Simulation summary

Q: What does SCAN give for Al$_\text{Cd}$ in cubic spinel cadmium chromite (1 of 4 replaced) (remark: doubtful: the moment doesn't fit the electron count, so bands are partly filled on this k-mesh)?
A: The net μ$_{spin}$ per cell is 24.16 μ_B and the maximum atom-resolved spin moment is 2.894 μ_B.